Calculated properties

TaGeSi (P3_212)
functional: the Boltzmann equation for a metal (r2SCAN, scaled by Ziman's formula, with PBEsol's spin-orbit correction)
phonon-limited resistivity at 77 K by Ziman's formula in r2SCAN, with any correction for spin-orbit coupling: 6.28 μΩ cm

Hf4MoIr3 (I4/mmm)
functional: the Boltzmann equation for a metal (r2SCAN, scaled by Ziman's formula, with PBEsol's spin-orbit correction)
phonon-limited resistivity at 77 K by Ziman's formula in r2SCAN, with any correction for spin-orbit coupling: 4.51 μΩ cm

YPtGe (Pnma)
functional: the Boltzmann equation for a metal (r2SCAN, scaled by Ziman's formula, with PBEsol's spin-orbit correction)
phonon-limited resistivity at 77 K by Ziman's formula in r2SCAN, with any correction for spin-orbit coupling: 7.14 μΩ cm

Th3C2Cl (P63/mmc)
functional: the Boltzmann equation for a metal (r2SCAN, scaled by Ziman's formula, with PBEsol's spin-orbit correction)
phonon-limited resistivity at 77 K by Ziman's formula in r2SCAN, with any correction for spin-orbit coupling: 16.24 μΩ cm

CaPtIn (Pnma)
functional: the Boltzmann equation for a metal (r2SCAN, scaled by Ziman's formula, with PBEsol's spin-orbit correction)
phonon-limited resistivity at 77 K by Ziman's formula in r2SCAN, with any correction for spin-orbit coupling: 4.42 μΩ cm

Sc3Zr2Sb3 (P63/mcm)
functional: the Boltzmann equation for a metal (r2SCAN, scaled by Ziman's formula, with PBEsol's spin-orbit correction)
phonon-limited resistivity at 77 K by Ziman's formula in r2SCAN, with any correction for spin-orbit coupling: 4.57 μΩ cm

Ge5Te6 (R-3m)
functional: the Boltzmann equation for a metal (r2SCAN, scaled by Ziman's formula, with PBEsol's spin-orbit correction)
phonon-limited resistivity at 77 K by Ziman's formula in r2SCAN, with any correction for spin-orbit coupling: 28.72 μΩ cm

TaNiB (Cmcm)
functional: the Boltzmann equation for a metal (r2SCAN, scaled by Ziman's formula, with PBEsol's spin-orbit correction)
phonon-limited resistivity at 77 K by Ziman's formula in r2SCAN, with any correction for spin-orbit coupling: 2.87 μΩ cm

Hf2In5 (P4/mbm)
functional: the Boltzmann equation for a metal (r2SCAN, scaled by Ziman's formula, with PBEsol's spin-orbit correction)
phonon-limited resistivity at 77 K by Ziman's formula in r2SCAN, with any correction for spin-orbit coupling: 6.24 μΩ cm

InHf4N3 (P-6m2), spin-orbit: if heavy
functional: the Boltzmann equation for a metal (r2SCAN, scaled by Ziman's formula, with PBEsol's spin-orbit correction)
phonon-limited resistivity at 77 K by Ziman's formula in r2SCAN, with any correction for spin-orbit coupling: 4.59 μΩ cm

Ba3Pd4Sb4 (C2/m)
functional: the Boltzmann equation for a metal (r2SCAN, scaled by Ziman's formula, with PBEsol's spin-orbit correction)
phonon-limited resistivity at 77 K by Ziman's formula in r2SCAN, with any correction for spin-orbit coupling: 14.55 μΩ cm

Rh2Sn3 (P63/mmc)
functional: the Boltzmann equation for a metal (r2SCAN, scaled by Ziman's formula, with PBEsol's spin-orbit correction)
phonon-limited resistivity at 77 K by Ziman's formula in r2SCAN, with any correction for spin-orbit coupling: 3.15 μΩ cm

SrLa8Ir4 (C2/m)
functional: the Boltzmann equation for a metal (r2SCAN, scaled by Ziman's formula, with PBEsol's spin-orbit correction)
phonon-limited resistivity at 77 K by Ziman's formula in r2SCAN, with any correction for spin-orbit coupling: 41.67 μΩ cm

ThOs2SiC (Cmcm)
functional: the Boltzmann equation for a metal (r2SCAN, scaled by Ziman's formula, with PBEsol's spin-orbit correction)
phonon-limited resistivity at 77 K by Ziman's formula in r2SCAN, with any correction for spin-orbit coupling: 8.66 μΩ cm

ThNbSi3 (P6_3/mmc)
functional: the Boltzmann equation for a metal (r2SCAN, scaled by Ziman's formula, with PBEsol's spin-orbit correction)
phonon-limited resistivity at 77 K by Ziman's formula in r2SCAN, with any correction for spin-orbit coupling: 3.65 μΩ cm

Ni5SnAs2 (Immm)
functional: the Boltzmann equation for a metal (r2SCAN, scaled by Ziman's formula, with PBEsol's spin-orbit correction)
phonon-limited resistivity at 77 K by Ziman's formula in r2SCAN, with any correction for spin-orbit coupling: 5.02 μΩ cm